crystal & space group & case & method & remark & result \\
\hline
AlCr4 (110) surface & No. 87 & 4.5 Å film & DFT (PBEsol) & doubtful & mean distance to the closest neighbouring atom 2.236 Å; slab thickness d between the centres of the outermost atoms 3.616 Å; shortest interatomic contact 2.151 Å \\
SnTiZr & - & thin (001)-oriented layer, about 8 Å thick (on the ordered crystal's own axes), with Ga for the outermost Sn & HSE12 & - & calculated bandgap 0.00 eV \\